NiCu3 [Pmmm, #47]
functional: EAM (force field)
volume: 11.6 A^3/atom

YCu2Pb [Fm-3m]
functional: PET-OMAD-S (machine-learned potential)
B_0: 81 GPa

Zn2SnTeSe3 [Cm]
functional: HSE06 hybrid DFT
directional harmonic mean hole mass ⟨1/m_h*⟩⁻¹: 0.296 m_0
ΔE_mix vs. P-42m Zn2SnSe4 and P-42m Zn2SnTe4: 9.520 meV per atom

YCuZn [Cmcm, #63]
functional: DFT (PBEsol)
min. optical phonon freq. at Γ (imag. as negative): 93.11 1/cm
electron-phonon coupling parameter: 0.396
electron mean free path (EMFP) at 300 K: 6.389 nm

ordered In0.25Al0.75 [Cmmm, #65]
functional: r2SCAN meta-GGA
electron-phonon coupling parameter: 0.703
electron mean free path (EMFP) at 300 K: 11.68 nm

ordered Mg0.75Cd0.25Se [Cmmm, #65]
functional: DFT-LDA
calculated E_g^dir: 0.645 eV

LuNbO4 [C2/m]
functional: SevenNet-l3i5 (machine-learned potential)
E_form: -3.08 eV atom⁻¹

Zr4CN3 [Pmmm, #47]
functional: PET-OMAD-S (machine-learned potential)
Voigt–Reuss–Hill shear modulus: 141.0 GPa
Young's modulus (Voigt–Reuss–Hill average): 351.8 GPa
VRH Poisson's ratio: 0.247
longitudinal sound velocity v_l (polycrystalline): 7.619 km/s
v_t (polycrystal): 4.415 km/s
Debye temperature from elastic wave velocities: 636.9 K

V2CuS4 [Imm2]
functional: WC
N(E) within ~0.2 eV of E_F: 0.684 states/eV per atom

In2Al3As3Bi2 [Imm2, #44]
functional: PBEsol+SOC
N(E) within ~0.2 eV of E_F: 0.025 states/eV per atom

Au2SiSe3 [Imm2, #44]
functional: DFT (PBEsol)
calculated VBM–CBM gap: 0.00 eV

alpha-divanadium pentoxide [Pmmn, #59], -1.5% biaxial strain parallel to (100)
functional: r2SCAN meta-GGA
ΔE vs. the undeformed cell: 2.154 meV per atom
⟨σ_∥⟩ (tension positive): -1.876 GPa